{"compound": "wurtzite AlN", "space_group": "P63mc", "system": "Li on Al's site next to Zn on Al's site, charge -1, spin 1, about Cs symmetry, nucleus: N with 3 Al at 1.85 to 1.86 Å and 1 Zn at 2.04 Å, 5.19 Å from the atom with the most spin", "method": "DD-PBE0 on HSE06 geometries", "isotropic ¹⁴N hfcc [MHz]": 3.64, "¹⁴N dipolar HFCC A_dip (A∥ = A_iso + 2A_dip) [MHz]": 2.25, "¹⁴N nuclear quadrupole coupling constant [MHz]": 1.01, "Voronoi atomic spin population ρ [electrons]": 0.084}